Computed values

* (0 1 3)-oriented EuSc4O6 surface in Cmcm, #63: r²SCAN workfunction 3.19 eV
* (0 0 1)-oriented Ta3Co2Hg2 surface in I4/mmm, #139: r²SCAN workfunction 4.06 eV
* (10-10)-oriented NiPdSb2 surface in P-3m1, #164, nonmagnetic calculation: r2SCAN+rVV10 workfunction 4.74 eV
* W2P in P21/m, (100) surface: r²SCAN workfunction 4.46 eV
* TiFeCo in Imma, (013) surface: r²SCAN workfunction 4.18 eV
* (0001)-oriented Hf5As2N4 surface in R-3m, #166: r²SCAN workfunction 5.19 eV
* (1 0 3)-oriented NbPd2 surface in I4/mmm, #139: r²SCAN workfunction 4.57 eV
* (1 0 0)-oriented MoAlSi surface in C2, #5: r²SCAN workfunction 4.45 eV
* FeAlN in P4/nmm, (001) surface: r²SCAN workfunction 3.35 eV
* (11-20)-oriented ScNbFeAl3 surface in P-3m1, #164: r²SCAN workfunction 4.14 eV
* (0 1 2)-oriented La2Au surface in Pnma, #62: GGA-PBEsol workfunction 2.82 eV
* (1 1 1)-oriented Cu2PtAl surface in I-4m2, #119: r2SCAN+rVV10 workfunction 4.72 eV